Within r2SCAN+rVV10, the Ruddlesden-Popper phase Ba₄Ti₃O₁₀ ((001) film, 0% biaxial strain, Fmm2) (remark: not checked against measurements) is found to have an effective coordination number of Ti of 5.5, a largest displacement of Ti from its ideal site of 0.15 Å and a largest displacement of O from its ideal site of 0.11 Å.

Within r2SCAN+rVV10, polar orthorhombic (Pca21) HfO2 with Ti on 12.5% of the cation sites (clamped to the polar phase's (111) plane at +2% biaxial strain, in its own lowest orientation, one quasi-random Hf28Ti4O64 cell) is found to have an effective coordination number of Ti of 5.5, a mean bond length of Ti of 1.983 Å, an effective coordination number of Hf of 6.5, a mean bond length of Hf of 2.127 Å, an effective coordination number of O of 3.2 and a mean bond length of O of 2.106 Å.

Within r2SCAN+rVV10, Ti-doped antipolar orthorhombic Pbca HfO₂ with 6.25% of the cation sites occupied by Ti (film constrained in plane to the (001) net of the polar phase, biaxially strained by +2%, own lowest-energy orientation, alloy modeled by one Hf₃₀Ti₂O₆₄ SQS) is found to have an effective coordination number of Ti of 6.2, a mean bond length of Ti of 2.050 Å, an effective coordination number of Hf of 6.8, a mean bond length of Hf of 2.146 Å, an effective coordination number of O of 3.4 and a mean bond length of O of 2.136 Å.